DFT results

At the DFT-PBEsol level, the (110) surface plane of Cr1 Te4 Ti2 (C2/m, No. 12) (3.6 Å thin film) shows a net spin moment of 0.86 μB per atom.
According to PBEsol+SOC, the (100) surface plane of Gd2 In1 Pd2 (P4/mbm, No. 127) (3.8 Å thin film) has a net spin moment of 2.78 μB per atom.
At the hybrid DFT (HSE06) level, the (10$\bar{1}$1) surface plane of F6 Mn2 Sr1 (P$\bar{3}$1m, No. 162) (3.5 Å thin film) shows a net spin moment of 1.11 μB per atom.
According to DFT (r2SCAN), the (101) surface of U2N2Te (I4/mmm) (3.7 Å film) has a net spin moment of 0.80 μB per atom.
At the DFT (LDA) level, the (001) surface plane of Al1 Mo4 S8 (I$\bar{4}$m2, No. 119) (14.5 Å thin film) shows a net spin moment of 0.00 μB per atom.
At the DFT-PBEsol level, Bi3 Co1 Mn2 S6 (C2/m, No. 12) shows a net spin moment of 0.34 μB per atom.
At the DFT (r2SCAN) level, the (001) surface plane of Co2 Cu5 (C2/m, No. 12) (7.6 Å thin film) shows a net spin moment of 0.58 μB per atom.
According to DFT-PBEsol, the (111) surface plane of L12 Co$_3$Pd (4.1 Å thin film) has a net spin moment of 1.40 μB per atom.